sapphire (Al2O3), substitutional As on the Al site, net magnetization 1 μB (q = -1), 0 μB (q = -2) / DFT-HSE06 (remark: such values missed their lab check) / emission bandwidth at 0 K for hole capture by a center of charge -2: 0.68 eV
bixbyite In2O3, pair made of an In vacancy defect and substitutional Ga on the In site, on In bonded to 6 O at 2.19 Å on average and In bonded to 6 O at 2.19 Å on average, magnetization 1 μB per cell at charge -2 and 0 μB per cell at charge -3, not the lowest-energy form at charge -3 / DFT-r2SCAN (remark: one charge is never the lowest (negative U); the host also self-traps holes; such values missed their lab check) / emission bandwidth at 0 K for hole capture by a center of charge -3: 0.31 eV
4H-SiC, pair made of a Si vacancy defect and substitutional vanadium on the Si site, Si(h) and Si(k) sites, total magnetization 1 μ_B (q = 0) and 2 μ_B (q = -1) / HISS (remark: the same atoms are lower as another defect; the spin is unsure; may be a broken-symmetry spin state; such values missed their lab check) / PL band width W(0 K) for electron capture by the 0 state: 0.34 eV / emission bandwidth at 0 K for hole capture by a center of charge -1: 0.34 eV
rutile GeO2 (space group P42/mnm), Ag on Ge's site, net spin 2 μB at charge -1 and 1 μB at charge -2 / DD-r²SCAN (remark: such values missed their lab check) / emission bandwidth at 0 K for hole capture by a center of charge -2: 0.60 eV